First-principles data

rev-vdW-DF2 run on NbMo2Pt2Al4 [C222], at 4 GPa finished: density of states within about 0.2 eV of the Fermi level = 0.771 states/eV per atom
MS-PBEl run on Hf4N2AsS [P-6m2] finished: density of states within about 0.2 eV of the Fermi level = 0.354 states/eV per atom
HSE06 hybrid DFT run on PdIn [Pm-3m], +3.6% biaxial strain in the (110) plane finished: density of states within about 0.2 eV of the Fermi level = 0.264 states/eV per atom
r2SCAN meta-GGA run on NbRuMo4 [Cmmm] finished: density of states within about 0.2 eV of the Fermi level = 0.845 states/eV per atom, shear modulus (Hill average) = 107.3 GPa, Young's modulus (Hill average) = 282.9 GPa, Poisson's ratio (Hill average) = 0.318, longitudinal speed of sound in a polycrystal = 6.275 km/s, transverse speed of sound in a polycrystal = 3.242 km/s
LAK run on Lu3InC [Pm-3m], under biaxial strain of -0.8% in the (110) plane finished: density of states within about 0.2 eV of the Fermi level = 0.095 states/eV per atom
DFT (PBEsol) run on inverse perovskite La3InN, under biaxial strain of +1.5% in the (001) plane finished: density of states within about 0.2 eV of the Fermi level = 0.527 states/eV per atom, energy relative to the unstrained cell = 5.421 meV/atom, mean in-plane stress, positive in tension = 2.228 GPa
optB88-vdW run on Ag [Im-3m], +1.2% uniaxial strain along [001] finished: density of states within about 0.2 eV of the Fermi level = 0.280 states/eV per atom, mean Fermi velocity = 13.92 10⁵ m/s
MS-PBEl run on D022 TaPd3 [I4/mmm], under biaxial strain of +1% in the (110) plane finished: density of states within about 0.2 eV of the Fermi level = 0.343 states/eV per atom, mean Fermi velocity = 5.411 10⁵ m/s
DFT (PBEsol) run on Ta2Nb2C5 [Cm], under biaxial strain of +1.2% in the (001) plane finished: density of states within about 0.2 eV of the Fermi level = 0.416 states/eV per atom, energy relative to the unstrained cell = 5.296 meV/atom, mean in-plane stress, positive in tension = 6.457 GPa
r2SCAN meta-GGA run on Ta3Zr2CN4 [P3m1], on the lattice of Ta3Nb2CN4 finished: density of states within about 0.2 eV of the Fermi level = 0.461 states/eV per atom
MS1 run on Rb2HgF6 [Fm-3m], +0.8% uniaxial deformation along [001] (remark: doubtful: the average over energy may be far from the value at the Fermi level itself, and can even change the other way) finished: density of states within about 0.2 eV of the Fermi level = 0.954 states/eV per atom
TASK run on A15 V3Co, -2% uniaxial deformation along [001] finished: density of states within about 0.2 eV of the Fermi level = 0.599 states/eV per atom
BLYP run on V2Pd3 [I4/mmm], +3% uniaxial deformation along [110] finished: density of states within about 0.2 eV of the Fermi level = 1.054 states/eV per atom
r2SCAN-L run on Pd5Ag2As [I4/mmm], under biaxial strain of -0.75% in the (110) plane finished: density of states within about 0.2 eV of the Fermi level = 0.479 states/eV per atom
WC run on iron monoboride [P-6m2], -0.75% uniaxial deformation along [1-100] finished: density of states within about 0.2 eV of the Fermi level = 0.436 states/eV per atom, mean Fermi velocity = 3.661 10⁵ m/s
HSE06 hybrid DFT run on Sc5Pt4Sn [P4/mmm] finished: density of states within about 0.2 eV of the Fermi level = 0.371 states/eV per atom
DFT (PBEsol) run on MoAl2 [I4/mmm] finished: density of states within about 0.2 eV of the Fermi level = 0.922 states/eV per atom, mean Fermi velocity = 3.042 10⁵ m/s
WC run on B2 MnPd, under biaxial strain of -1% in the (111) plane (remark: not the ground state) finished: density of states within about 0.2 eV of the Fermi level = 0.589 states/eV per atom, spin polarisation near the Fermi level = -55.48 %, largest spin moment on one atom = 3.763 μB, energy relative to the unstrained cell = 3.114 meV/atom, mean in-plane stress, positive in tension = -3.204 GPa [experiment: unstrained MnPd (P4/mmm): ordered moment 4.4 μB (for Mn, neutron diffraction)]
r2SCAN meta-GGA run on Ti3Pd2PtGe2Si [Amm2], +1% uniaxial deformation along [001] finished: density of states within about 0.2 eV of the Fermi level = 0.482 states/eV per atom, energy relative to the unstrained cell = 0.843 meV/atom, uniaxial stress, positive in tension = 1.828 GPa
r2SCAN meta-GGA run on Co5Ge3 [Cmmm] finished: density of states within about 0.2 eV of the Fermi level = 0.627 states/eV per atom, spin polarisation near the Fermi level = -15.80 %, largest spin moment on one atom = 1.344 μB
optB88-vdW run on Zn2SnSSe2 [Imm2] finished: density of states within about 0.2 eV of the Fermi level = 0.207 states/eV per atom
LAK run on Nb7Pt [I4/mmm] finished: density of states within about 0.2 eV of the Fermi level = 0.685 states/eV per atom
DFT (PBEsol) run on Ag2Te3 [Fdd2], [001]–[100] shear strain: +3.6% finished: density of states within about 0.2 eV of the Fermi level = 0.128 states/eV per atom, energy relative to the unstrained cell = 1.930 meV/atom, shear stress = 0.585 GPa
r2SCAN meta-GGA run on Cd3PtAu2 [P4/mmm] finished: density of states within about 0.2 eV of the Fermi level = 0.301 states/eV per atom, elastic constant C11 = 108.2 GPa, elastic constant C12 = 128.2 GPa, elastic constant C13 = 120.0 GPa, elastic constant C33 = 132.7 GPa, elastic constant C44 = 39.65 GPa
MS-B86bl run on Ta2Co2Al [P4/mbm], under biaxial strain of +3% in the (001) plane, other dimensions fixed (remark: doubtful: the k-mesh, or the interpolation on it, may be too coarse) finished: density of states within about 0.2 eV of the Fermi level = 0.708 states/eV per atom
DFT (PBEsol) run on Hf2V3Co [R-3m], at 10 GPa finished: density of states within about 0.2 eV of the Fermi level = 0.849 states/eV per atom
DFT-LDA run on Ta3Cu5 [Cmmm] finished: density of states within about 0.2 eV of the Fermi level = 0.789 states/eV per atom
r2SCAN meta-GGA run on Au5Ag4Sb [P3m1] finished: density of states within about 0.2 eV of the Fermi level = 0.252 states/eV per atom
DFT (PBEsol) run on V2AlN [P6_3/mmc] finished: density of states within about 0.2 eV of the Fermi level = 0.670 states/eV per atom, shear modulus (Hill average) = 137.9 GPa, Young's modulus (Hill average) = 333.5 GPa, elastic constant C11 = 356.7 GPa, elastic constant C12 = 70.42 GPa, elastic constant C13 = 128.2 GPa
TM run on Pd6SbTe2 [I4mm] finished: density of states within about 0.2 eV of the Fermi level = 0.531 states/eV per atom
rSCAN run on RhNi3Al4 [P4/mmm] finished: density of states within about 0.2 eV of the Fermi level = 0.492 states/eV per atom
MS2 run on Mg2TiHg [P4/mmm] finished: density of states within about 0.2 eV of the Fermi level = 0.770 states/eV per atom, mean Fermi velocity = 3.670 10⁵ m/s